Calculated properties

* Ca3TeO6 (P2_1/c): r2SCAN density 4.40 g/cm³, energy above competing phases -72 meV/atom, cohesive energy 5.17 eV/atom
* cementite (Fe3C) (Pnma): r2SCAN density 7.75 g/cm³, energy above competing phases 157 meV/atom, cohesive energy 5.25 eV/atom, states at Fermi level 0.59 per eV per atom; vs expt.: density 7.694 g/cm³ (cementite)
* Sc4SbTe4 (C2/m): r2SCAN+rVV10 density 5.44 g/cm³, energy above competing phases 6 meV/atom, cohesive energy 4.67 eV/atom, states at Fermi level 0.30 per eV per atom
* CuHg2Te3 (Imm2): r2SCAN+rVV10 density 7.65 g/cm³, energy above competing phases 22 meV/atom, cohesive energy 2.30 eV/atom, states at Fermi level 0.44 per eV per atom
* La3AlGe (Fmmm): r2SCAN density 5.99 g/cm³, energy above competing phases 44 meV/atom, cohesive energy 4.46 eV/atom, states at Fermi level 0.55 per eV per atom
* Mn3Fe3Ga2 (P-4m2): r2SCAN density 7.50 g/cm³, energy above competing phases 47 meV/atom, cohesive energy 3.77 eV/atom, states at Fermi level 0.48 per eV per atom
* Ba8Zr3Sb4O24 (Pm-3m): r2SCAN density 6.52 g/cm³, energy above competing phases 5 meV/atom, cohesive energy 5.72 eV/atom
* BaZnO2 (P3_121): r2SCAN density 5.80 g/cm³, energy above competing phases -11 meV/atom, cohesive energy 4.56 eV/atom
* BaMg5Sb4 (P-3m1): r2SCAN density 4.23 g/cm³, energy above competing phases 19 meV/atom, cohesive energy 2.80 eV/atom
* Li2Pd5P3 (Cmc2_1): r2SCAN density 7.16 g/cm³, cohesive energy 3.91 eV/atom, states at Fermi level 0.305 per eV per atom
* FeCo3Al2 (P-3m1): r2SCAN density 7.01 g/cm³, energy above competing phases 26 meV/atom, cohesive energy 4.75 eV/atom, states at Fermi level 0.34 per eV per atom
* KOs2O6 (P-1): r2SCAN density 7.70 g/cm³, energy above competing phases -23 meV/atom, cohesive energy 5.13 eV/atom, states at Fermi level 0.28 per eV per atom
* Mg2Sn2Sb3N (C2): r2SCAN density 4.99 g/cm³, energy above competing phases 178 meV/atom, cohesive energy 2.98 eV/atom
* MgWRh2 (I4/mmm): r2SCAN density 11.69 g/cm³, cohesive energy 5.32 eV/atom, states at Fermi level 0.582 per eV per atom
* Cd4TeSe3 (Pmm2): r2SCAN+rVV10 density 5.66 g/cm³, energy above competing phases 8 meV/atom, cohesive energy 2.66 eV/atom
* TbMnSi2 (Cmcm): r2SCAN density 6.66 g/cm³, energy above competing phases -8 meV/atom, states at Fermi level 0.27 per eV per atom
* In (I4/mmm): r2SCAN density 7.25 g/cm³, energy above competing phases 1 meV/atom, cohesive energy 2.40 eV/atom, states at Fermi level 0.41 per eV per atom; vs expt.: density 7.3 g/cm³ (face-centred tetragonal, 293.2 K), cohesive energy 244 kJ/mol, or 2.53 eV per atom (enthalpy of atomization)
* chalcopyrite ZnSiAs2: r2SCAN+rVV10 density 4.75 g/cm³, energy above competing phases -111 meV/atom, cohesive energy 3.42 eV/atom; vs expt.: density 4.7 g/cm³ (chalcopyrite)
* SrPtGa (P213): r2SCAN density 7.77 g/cm³, energy above competing phases -17 meV/atom, cohesive energy 4.36 eV/atom, states at Fermi level 0.42 per eV per atom
* LaTiGe3 (P6_3/mmc): r2SCAN density 6.58 g/cm³, energy above competing phases -55 meV/atom, cohesive energy 4.83 eV/atom, states at Fermi level 0.25 per eV per atom
* Sc4C2S (Cmcm): r2SCAN density 3.61 g/cm³, energy above competing phases 52 meV/atom, cohesive energy 5.99 eV/atom, states at Fermi level 0.36 per eV per atom
* Li2ThPt2 (R-3m): r2SCAN density 11.47 g/cm³, energy above competing phases -23 meV/atom, cohesive energy 4.99 eV/atom, states at Fermi level 0.40 per eV per atom
* Sc3SnO (Pm-3m): r2SCAN density 5.14 g/cm³, energy above competing phases 79 meV/atom, cohesive energy 5.25 eV/atom, states at Fermi level 1.03 per eV per atom
* Hf5BN4 (I4/m): r2SCAN density 13.23 g/cm³, energy above competing phases -1 meV/atom, cohesive energy 7.43 eV/atom, states at Fermi level 0.23 per eV per atom